Compound & Symmetry & Method & Result \\
\hline
V2S5 & P21/m & r²SCAN+D3(BJ) & mean shortest distance from V to any other atom 2.032 angstrom \\
Nb$_{3}$VO$_{10}$ & Pm & r²SCAN+D3(BJ) & mean shortest distance from V to any other atom 1.646 angstrom; mean shortest distance from Nb to any other atom 1.734 angstrom \\